c-BN; PBE+D3; mean electron mass: 0.39 m_e
AlGaSc2N4 in R3m, #160; PW91; mean electron mass: 0.38 m_e
cubic AlP; PBEsol; mean electron mass: 0.32 m_e
B3 BeTe; AM05; mean electron mass: 0.35 m_e
cubic BAs, (001) in-plane biaxial strain of +3%; LDA; mean electron mass: 0.30 m_e
BeCdSSe in P3m1, #156; rSCAN; mean electron mass: 0.21 m_e
Ge2STe in R3m, #160, (0001) plane strained biaxially by +1%, remaining dimensions unchanged; rev-vdW-DF2; mean electron mass: 0.33 m_e
AlGaN2 in P3m1, #156; PBEsol; mean electron mass: 0.23 m_e